Simulation summary

rev-vdW-DF2 predicts that the reaction cyclo[C(CF₃)CHC(CF₃)OSiHO]* → SiHOC(CF₃)(CHC(CF₃)(O))* on Ir(111) (remark: not checked against measurements) has a reaction energy at infinite separation of the adsorbed species of 0.48 eV. optB88-vdW//rev-vdW-DF2 gives H atom transfer from adsorbed AlH₂ to the Al-terminated NiAl(100) surface, leaving AlH* (remark: this method puts whole depositions too far uphill) a reaction energy at infinite separation of the adsorbed species of -0.33 eV. r2SCAN+rVV10 gives the reaction O-InMe2* → O-In(CH2)* + CH4 (hydrogen transfer between ligands; following O-H* + InMe3 → O-InMe2* + CH4; the grafted In is bonded to one O and one OH of the surface) on α-cristobalite SiO₂(101) surface with a single-silanol density of 4.9 nm⁻² (1.63 nm² cell) (remark: not checked against measurements) a reaction energy including product desorption, at the best site found of 2.54 eV. optB88-vdW//rev-vdW-DF2 gives the surface reaction ZrBr₄* + AlH₃* → AlH₃Br* + ZrBr₃* on Al-terminated D0_23-ZrAl₃(110) (remark: this method puts whole depositions too far uphill) a reaction energy at infinite separation of the adsorbed species of 0.71 eV. rev-vdW-DF2 predicts that the reaction SiH2C(CH3)(NCH3)2* → Me-amd* + SiH2* on Ni/Si-terminated NiSi(010) (axes b < a < c) (Me-amd: N,N'-dimethylacetamidinate) (remark: not checked against measurements) has a reaction energy at infinite separation of the adsorbed species of -0.87 eV. RPBE//rev-vdW-DF2 predicts that Cl atom transfer from adsorbed MoCl₄ to the Si-terminated Mo₅Si₃(110) surface, leaving MoCl₃* (remark: this method puts whole depositions too far uphill; a bond is so stretched that an adsorbate may be little more than its pieces) has a reaction energy at infinite separation of the adsorbed species of -1.33 eV. rev-vdW-DF2//r2SCAN+rVV10 predicts that the etch step (*As)2(*AsH)GaF → the surface without it + GaF(g) (GaF leaving; once the site has reacted with 1 HF) on uncovered GaAs (110) crystal face (1.35 nm² cell) (remark: not checked against measurements; it's only for a move to another site) has a reaction energy to the adsorbed final state, before desorption of 1.21 eV. HSE06-D3(BJ)//r2SCAN+rVV10 predicts that the etch step *Ga + *NH2 + HBr(g) → *Ga-Br + NH3(g) (HBr turning NH2 into NH3) on slab of GaN(0001) passivated with NH₂ on ¾ of its uppermost Ga atoms and NH₃ on the remaining ¼ (1.05 nm² cell) (remark: not checked against measurements; the polar slab has an unscreened field) has a ΔE (separated reactants → separated products, best site) of -1.42 eV and a reaction energy with products still adsorbed, relative to the separated reactants of -0.88 eV. RPBE//r2SCAN+rVV10 gives the etch step (*Ge)(*Si)(*SiF)SiF + F(g) → Si-F-Si, with the radical bridging the two atoms whose bond has parted (F• breaking the Si-Si dimer bond; Ge in place of one of the site's Si neighbours) on Si(100) 2×1 with both atoms of every dimer bearing one F (1.18 nm² cell) (remark: not checked against measurements; its electronic state is in doubt) a ΔE from the separated reactants to the product of -3.30 eV. rev-vdW-DF2 gives CH₃CHCH₃* → CH₃CHCH₂* + H* on the Si/Ti-terminated C54-TiSi₂(131) surface (lattice parameters a < b < c) (remark: not checked against measurements) a reaction energy at infinite separation of the adsorbed species of 0.14 eV. rev-vdW-DF2 gives the reaction Al(acac)Cl* → Al(acac)* + Cl* on Al/Cu-terminated η2-CuAl(001) (axes b < c < a) (acac: acetylacetonate) (remark: this method puts whole depositions too far uphill) a reaction energy at infinite separation of the adsorbed species of 0.55 eV. HSE06-D3(BJ)//r2SCAN+rVV10 with a CCSD(T) cluster correction predicts that the reaction N-SiH(NMe2)2* + NH2 → N-SiH(NMe2)(NMeCH2)* + NH3 (hydrogen abstraction by a radical; following N-H* + SiH(NMe2)3 → N-SiH(NMe2)2* + HNMe2; the grafted Si is bonded to one NH of the surface) on NH₂/NH-terminated β-Si₃N₄(0001) (6.0 and 6.0 nm⁻², respectively) (1.50 nm² cell) (remark: not checked against measurements) has an overall reaction energy ΔE (isolated reactants → isolated products) of -0.69 eV, a relative energy of the adsorbed product state before desorption (separated reactants = 0) of -0.85 eV and a desorption energy of the gaseous byproduct of 0.16 eV. optB88-vdW//rev-vdW-DF2 predicts that the reaction Al(CH3)3* → Al(CH3)2* + CH3* on Al-terminated Al3Ta(110) precovered with 5.7 I per nm² (1.4 nm² cell) (remark: this method puts whole depositions too far uphill; the layer rearranges into a higher form than its reference, and a lower one may exist; it may split as it lands; an adsorbed state may be short-lived) has a reaction energy at infinite separation of the adsorbed species of -0.24 eV. r2SCAN+rVV10//rev-vdW-DF2 gives the reaction C2* → 2 C* on Al/Co-terminated CoAl(110) (remark: not checked against measurements; the program warned about an electronic state; the slab's lower magnetic state isn't used) a reaction energy at infinite separation of the adsorbed species of -0.77 eV. optB88-vdW//rev-vdW-DF2 gives the reaction cyclo[C(CH2CH3)CH2CH2CHCH]* → EtCpH* + H* on Rh(100) (EtCpH: 1-ethylcyclopentadiene) (remark: not checked against measurements) a reaction energy at infinite separation of the adsorbed species of -0.39 eV. rev-vdW-DF2 predicts that the reaction Co(tmeda)Cl2* → Co(CH3N(CH2)CH2CH2N(CH3)CH3)Cl2* + H* on Si-terminated CoSi2(111) (tmeda: tetramethylethylenediamine) (remark: this method puts whole depositions too far uphill) has a reaction energy at infinite separation of the adsorbed species of 0.00 eV.